First-principles data

CdNi5 [P-62m] / r²SCAN / net spin moment: 0.46 μ_B/atom
FeOCl [P2/c], on the lattice of FeOBr / LDA+U / net spin moment: 0.00 μ_B/atom